reaction Ru(dmbd)(CO)3* → Ru(CO)3* + dmbd* on Al-terminated RuAl(100) precovered with 6.2 CH3 per nm², 1.61 nm² cell, dmbd: 2,3-dimethylbutadiene; optB88-vdW//rev-vdW-DF2 (remark: the same calculation in rev-vdW-DF2 missed its lab check on clean surfaces' barriers; a lower path may have been missed; DFT didn't follow the whole path); ETS − EIS, with the adsorbed reactant as initial state 1.27 eV; transition-state energy relative to the gas-phase reactant 0.40 eV
reaction ScCp2Cl* → Sc(cyclo[CCHCHCHCH])CpCl* + H* on Al/Sc-terminated Al3Sc(111) precovered with 15.3 Al per nm², in-plane cell area 2.03 nm²; r2SCAN+rVV10//rev-vdW-DF2 (remark: the same calculation in rev-vdW-DF2 missed its lab check on clean surfaces' barriers; the surface itself rearranges; the layer rearranges into a higher form than its reference, and a lower one may exist); ETS − EIS, with the adsorbed reactant as initial state 1.37 eV
SiH3N(CH3)2* → N(CH3)2* + SiH3* on Si-terminated CoSi2(111) with 3.6 CO nm⁻² preadsorbed, in-plane cell area 1.12 nm²; r2SCAN+rVV10//rev-vdW-DF2 (remark: the same calculation in rev-vdW-DF2 missed its lab check on clean surfaces' barriers; a lower path may have been missed); ETS − EIS, with the adsorbed reactant as initial state 0.67 eV
reaction Ni(tmeda)Cl* → Ni(tmeda)* + Cl* on Ni/Si-terminated NiSi(010) (axes b < a < c), tmeda: tetramethylethylenediamine; RPBE//rev-vdW-DF2 (remark: may include a sideways shift of the top layer, which this method favours; only an estimate, as no saddle converged); ETS − EIS, with the adsorbed reactant as initial state 0.08 eV
the reaction Al(CH3CH(CH2)CH3)2(EtCp)* → Al(CH3CH(CH2)CH3)(EtCp)* + CH3CH(CH2)CH3* on Al/Co-terminated CoAl(110); optB88-vdW//rev-vdW-DF2 (remark: the same calculation in rev-vdW-DF2 missed its lab check; the program warned about an electronic state; an adsorbate's ring lies on the surface, and has nearly left its metal); ETS − EIS, with the adsorbed reactant as initial state 0.29 eV
reaction Al(N(CH3)2)I2* → Al(N(CH3)2)I* + I* on Al/Cu-terminated θ-CuAl2(101); optB88-vdW//rev-vdW-DF2 (remark: the same calculation in rev-vdW-DF2 missed its lab check); ETS − EIS, with the adsorbed reactant as initial state 0.18 eV; transition-state energy relative to the gas-phase reactant -2.20 eV
I elimination from adsorbed cyclo[CH(SiI3)CHCHCHCH] to cyclo[CH(SiI2)CHCHCHCH]* and I* on the tetragonal MoSi2(110) surface terminated by both Mo and Si; RPBE//rev-vdW-DF2 (remark: an earlier saddle may be higher); ETS − EIS, with the adsorbed reactant as initial state 0.69 eV; transition-state energy relative to the gas-phase reactant -0.48 eV
the reaction CH3OH* → CH2OH* + H* on Rh(211) precovered with 2.8 CH2CHCH2 per nm², 1.07 nm² cell; r2SCAN+rVV10//rev-vdW-DF2 (remark: the same calculation in rev-vdW-DF2 missed its lab check on clean surfaces' barriers; the slab's lower magnetic state isn't used); ETS − EIS, with the adsorbed reactant as initial state 0.69 eV; reverse Ea relative to isolated adsorbed products 0.81 eV; coverage-induced shift of the transition-state energy from its clean-surface value, both relative to the gas phase 0.46 eV
HCOOH* dissociation into COOH* + H* on the Ir(111) surface at an acac coverage of 3.1 nm⁻², 1.61 nm² cell, acac: acetylacetonate; RPBE//rev-vdW-DF2 (remark: the layer rearranges into a lower form than its reference; the layer has a lower arrangement that the search missed; counts from the reactant's rearranged layer; the top may be too high, as its layer is in a higher form than the reactant's; the search may have missed a lower arrangement of the layer); ETS − EIS, with the adsorbed reactant as initial state 2.16 eV
reaction Al(dmap)I* → Al(dmap)* + I* on Al-terminated Ni2Al3(10-11), dmap: 1-dimethylamino-2-propoxide; RPBE//rev-vdW-DF2; ETS − EIS, with the adsorbed reactant as initial state 0.26 eV
dissociation of adsorbed Si3H8 into adsorbed SiH3SiHSiH3 and H on the Cl-covered, Si-terminated Mo3Si(110) surface (8.9 Cl nm⁻²), in-plane cell area 1.35 nm²; rev-vdW-DF2 (remark: this method missed its lab check on clean surfaces' barriers; the saddle has no imaginary mode on a rigid slab; the layer rearranges into a higher form than its reference, and a lower one may exist; the barrier may be too low, as DFT didn't follow the whole path; the saddle is mainly another motion than the bond's breaking); ETS − EIS, with the adsorbed reactant as initial state 2.16 eV; transition-state energy relative to the gas-phase reactant 1.78 eV
dissociation of adsorbed CH3NH into adsorbed CH3 and NH on Al/Cu-terminated η2-CuAl(001) (axis setting b < c < a); optB88-vdW//rev-vdW-DF2 (remark: the same calculation in rev-vdW-DF2 missed its lab check); ETS − EIS, with the adsorbed reactant as initial state 2.19 eV
reaction Al(N(CH3)2)(acac)* → Al(acac)* + N(CH3)2* on Al-terminated NiAl(100), acac: acetylacetonate; rev-vdW-DF2 (remark: this method missed its lab check); ETS − EIS, with the adsorbed reactant as initial state 0.81 eV
CH3I* dissociation to CH3* + I* on the (110) face of Al-terminated D0₂₃ (ZrAl3-type) ZrAl3; RPBE//rev-vdW-DF2; ETS − EIS, with the adsorbed reactant as initial state 0.54 eV; transition-state energy relative to the gas-phase reactant 0.48 eV
reaction ZrCpCl3* → ZrCpCl2* + Cl* on Si-terminated ZrSi2(021) (axes c < a < b); RPBE//rev-vdW-DF2 (remark: the barrier may be too low, as DFT didn't follow the whole path; the reactant is unbound in this method, so this means little); ETS − EIS, with the adsorbed reactant as initial state 0.16 eV
loss of one Cl atom from adsorbed RuCl2(CO)3 to the Ru(0001) surface, leaving RuCl(CO)3* and Cl*, at a chlorine precoverage of 3.9 atoms per nm², in-plane cell area 1.02 nm²; rev-vdW-DF2 (remark: this method missed its lab check on clean surfaces' barriers; the layer rearranges into a higher form than its reference, and a lower one may exist); ETS − EIS, with the adsorbed reactant as initial state 0.17 eV